| Formula | Symmetry | Functional | Remark | Energy of mixing from In3Al2PAs4 and In3Ga2PAs4 in the Imm2 structure [meV/atom] |
|---|---|---|---|---|
| In3AlGaPAs4 | C2, #5 | HSE12 | doubtful: it includes the strain energy of another functional's geometry | 0.311 |